Simulation summary

RPBE//rev-vdW-DF2 gives the reaction CC(O)O* → CO2* + C* on Mo(321) (remark: not checked against measurements) a reaction energy (each species adsorbed separately) of 0.08 eV. RPBE//rev-vdW-DF2 predicts that the reaction of adsorbed cyclo[CH(O)CH2CH2CHCHCH] with adsorbed O to adsorbed cyclo[CCH(O)CH2CH2CHCH] and OH on Ru(10-11) (remark: not checked against measurements) has a reaction energy (each species adsorbed separately) of 0.53 eV. r²SCAN+rVV10//rev-vdW-DF2 gives the reaction MoBr4* + SiH3* → MoBr3* + SiH3Br* on the Si-terminated tetragonal MoSi2(112) surface (remark: this method puts whole depositions too far uphill) a reaction energy (each species adsorbed separately) of -0.73 eV. ωB97M-V//r²SCAN+rVV10 predicts that the reaction O-H* + HfCp(NMe2)3 → O-Hf(C5H5)(NMe2)2* + HNMe2 (HfCp(NMe2)3 = (cyclopentadienyl)tris(dimethylamido)hafnium) at a full inhibitor layer of 1,3-dimethylimidazol-2-ylidene (bound by IMe + H* → C5H9N2*; 0.7 per nm²) on amorphous SiO2 with 4.1 OH per nm² (1.45 nm² cell) (remark: not checked against measurements; one patch of a glass that a learned potential made; the slab has a lower form) has a reaction energy (from the separated reactants to the adsorbed products) of -2.30 eV. RPBE//r²SCAN+rVV10 predicts that the etch step (*Ge)3GeCl + Cl2(g) → (*Ge)2GeCl2 + *GeCl (Cl2 breaking the Ge-Ge back bond) on Ge(111) capped by a monolayer of Cl, one on each topmost Ge (A = 1.25 nm² per surface cell) (remark: not checked against measurements; an adsorbed atom ends beneath the surface) has a reaction energy (from the separated reactants to the product, at the best site found) of 1.46 eV. RPBE//rev-vdW-DF2 gives the dissociation of adsorbed Mo(NH3)F into adsorbed Mo(NH2)F and H on Mo/N-terminated β-Mo2N(001) (remark: this method puts whole depositions too far uphill) a reaction energy (each species adsorbed separately) of -0.90 eV. optB88-vdW//r²SCAN+rVV10 gives the reaction Hf(MeCp)2Me(OMe) → Hf(MeCp)2(OMe)* + Me* (Hf(MeCp)2Me(OMe) = methoxo(methyl)bis(methylcyclopentadienyl)hafnium) at a full inhibitor layer of aniline (bound by aniline → C6H6N* + ½ H2; 5.4 per nm²), less one molecule per cell, on clean copper (111) surface (slab cell with a surface area of 1.48 nm²) (remark: not checked against measurements; a surface atom is drawn up, over an unknown barrier) a reaction energy (from the separated reactants to the adsorbed products) of 1.02 eV. r²SCAN+rVV10 gives the etch step *WO2 + *Cl → WO2Cl(g) (the W is an adatom, and takes Cl from the terrace) on W(110) with 3.5×10¹⁴ cm⁻² Cl adsorbed on the terrace (A = 1.13 nm² per surface cell) (remark: not checked against measurements) a reaction energy (to the adsorbed products, before desorption) of 0.48 eV. rev-vdW-DF2 gives the reaction O2* → 2 O* on Ir(111) precovered with 5.8 O per nm² (1.03 nm² cell) (remark: not checked against measurements) a reaction energy (each species adsorbed separately) of -1.80 eV.